CaNi$_2$Cu$_4$ (space group #139), (101) facet, 11.3 Å slab / HSE06 hybrid DFT / work function: 4.35 eV
RbNaMg$_2$Bi$_2$ (space group #99), substitutional Li on the Mg site, substituted fraction x = 1/8 / TPSS (remark: doubtful: it includes the strain energy of another functional's geometry) / substitution energy: 0.15 eV